Computed values

CCSD(T)//ωB97X-D3(BJ) gives the gas-phase dissociative electron attachment e⁻ + BMe2(OH) → BMe(OH)⁻ + CH3 (remark: not checked against measurements) a thermochemical threshold energy at 0 K of 4.14 eV.
RPBE-D3//r²SCAN+rVV10 predicts that Sn(NMe2)4 adsorbed on bare α-quartz SiO2(0001), closed by siloxane bridges (coverage 0.70 per nm², intact) (remark: not checked against measurements) has an adsorption energy (negative if bound) of -0.69 eV.
DD-PBE0 predicts that an interstitial O<sub>2</sub> molecule in amorphous In-Ga-Zn oxide (In:Ga:Zn = 1:3:6) (at a site beside a void where it rests at charge 0 as a triplet O2 molecule, with O bonded to no metal, and O bonded to no metal, Fermi level at the conduction band minimum, against O2 gas) (remark: a learned potential made the glass; not checked against measurements, and a related check on crystals missed; without dispersion; one site in one model) has a formation energy (charge 0) of 0.12 eV, a formation energy (charge -1) of -0.93 eV and a formation energy (charge -2) of -1.95 eV.
ωB97M(2) with measured sublimation enthalpies predicts that the reaction Mo(PF3)6(g) + 3 O2(g) → Mo(s) + 6 POF3(g) (remark: the same calculation in ωB97M-V missed its lab check) has a reaction enthalpy at 298 K of -14.73 eV.